Calculated properties

Al3 O14 Si2 Sr3 V1 (space group P321) | r2SCAN | heat of formation: -3.25 eV per atom
Co6 Ge4 Pd1 (space group P3m1) | MVS | net magnetic moment μ: 0.63 μB per atom
Cu1 Li2 P1 S4 (space group I-42m) | MS2 (remark: doubtful: it includes the strain energy of another functional's geometry) | heat of formation: -0.75 eV per atom
Ag3 Sn1 Sr4 (space group Pmm2), +2% (001) biaxial strain | AM05 | electronic density of states near the Fermi level (within about 0.2 eV): 0.686 states/eV per atom
CrPt5 (space group P4/mmm) | PBEsol | heat of formation: -0.11 eV per atom
Fe1 Hf3 Ru2 (space group P4/mmm), external pressure of 12 GPa | MACE-MPA-0 (machine-learned potential) | volume per atom: 15.6 Å³/atom
calcium nitride chloride (Ca2NCl) (space group R-3m) | TPSS (remark: doubtful) | hole eff. mass (directional harmonic avg.): 2.437 m_e
Al4 Au3 Ge1 La2 (space group P-4m2), uniaxial [100] strain of -3%, laterally clamped | PBEsol | electronic density of states near the Fermi level (within about 0.2 eV): 0.371 states/eV per atom | strain energy: 8.750 meV per atom | axial stress under uniaxial loading (tensile positive): -4.908 GPa